DFT results

SevenNet-0 (machine-learned potential) run on YPd5Sb (P4/mmm, no. 123) finished: B0 = 131 GPa
optB88-vdW run on KSnBrI2 (P2_1/m, no. 11) finished: B0 = 14 GPa